Computed values

MgScZrS4 (Imma, No. 74) was studied in DFT (r2SCAN), where its reflectance at 450 nm equals 23 %, its reflectance at 550 nm equals 16 %, its reflectance at 633 nm equals 13 % and its reflectance at 650 nm equals 12 %.
MgIr2 (P6_3/mmc, No. 194) was studied in DFT (r2SCAN), where its reflectance at 450 nm equals 65 %, its reflectance at 550 nm equals 65 %, its reflectance at 633 nm equals 60 % and its reflectance at 650 nm equals 61 %.
Within DFT (r2SCAN), ScMgNiRu (F-43m) is found to have a reflectance at 450 nm of 41 %, a reflectance at 550 nm of 46 %, a reflectance at 633 nm of 60 % and a reflectance at 650 nm of 60 %.
SrCa2Al9 (R-3m, No. 166) was studied in DFT (r2SCAN), where its reflectance at 450 nm equals 65 %, its reflectance at 550 nm equals 65 %, its reflectance at 633 nm equals 68 % and its reflectance at 650 nm equals 68 %.
Within DFT (r2SCAN), Y2Ag7Al3 (P2/m, No. 10) is found to have a reflectance at 450 nm of 42 %, a reflectance at 550 nm of 48 %, a reflectance at 633 nm of 61 % and a reflectance at 650 nm of 62 %.
Within DFT (r2SCAN), YSe2 (P4/nmm, No. 129) is found to have a reflectance at 450 nm of 18 %, a reflectance at 550 nm of 26 %, a reflectance at 633 nm of 49 % and a reflectance at 650 nm of 53 %.
Within DFT (r2SCAN), CaScNi2Ge2 (P-3m1, No. 164) is found to have a reflectance at 450 nm of 37 %, a reflectance at 550 nm of 49 %, a reflectance at 633 nm of 47 % and a reflectance at 650 nm of 46 %.
Within r2SCAN+U, YPu3O8 (R-3m) is found to have a reflectance at 450 nm of 18 %, a reflectance at 550 nm of 21 %, a reflectance at 633 nm of 19 % and a reflectance at 650 nm of 18 %.